compound; case; method; min. d(O–Ir), adsorbate O to surface Ir [angstrom]
H2O/Ir(111), clean surface; adsorbed as the whole molecule, 0.98 per square nanometre; RPBE; 2.45